Calculated properties

crystal & symmetry & system & functional & result \\
\hline
triclinic RbB$_3$S$_5$ & #1 & - & r2SCAN & mean atomic volume 22.0 A^3/atom \\
trigonal ordered ZnS$_{0.5}$Se$_{0.25}$Te$_{0.25}$ & #156 & - & r2SCAN & cell parameter a 3.985 angstrom; unit-cell edge length c 26.18 angstrom; mass density 4.909 g/cm^3; average nearest-neighbour interatomic distance 2.394 angstrom; minimum distance from S to its nearest neighbors 2.320 angstrom; maximum first-shell bond length around sulfur 2.404 angstrom \\
trigonal ordered Na$_{0.5}$Li$_{0.5}$NbS$_2$ & #164 & - & TM & ΔH$_f$ -1.41 eV atom⁻¹ \\
Mg2CdI6 & C2/m & at 4 GPa & rMS-RPBEl & m$_e$* 0.60 mₑ \\